Simulation summary

Crystal & Space group & Functional & Remark & Result \\
\hline
Sr2LaF7 & P3m1 & DFT (r2SCAN) & signs depend on the cell's orientation & piezo constant e15 -0.02 C m⁻²; piezo constant e22 -0.46 C m⁻²; piezo constant e31 -0.04 C m⁻²; piezo constant e33 -0.70 C m⁻² \\
ordered Cd0.5Zn0.5S & P3m1 & DFT (r2SCAN) & signs depend on the cell's orientation & piezo constant e15 -0.18 C m⁻²; piezo constant e22 0.23 C m⁻²; piezo constant e31 -0.18 C m⁻²; piezo constant e33 0.26 C m⁻² \\
KIO3 & R3c & DFT (r2SCAN) & signs depend on the cell's orientation & piezo constant e15 0.41 C m⁻²; piezo constant e22 0.04 C m⁻²; piezo constant e31 0.48 C m⁻²; piezo constant e33 1.36 C m⁻² \\
rhombohedral GdCr3(BO3)4 & - & r²SCAN+U and HSE06 & signs depend on the cell's orientation & piezo constant e11 -0.67 C m⁻²; piezo constant e14 0.35 C m⁻² \\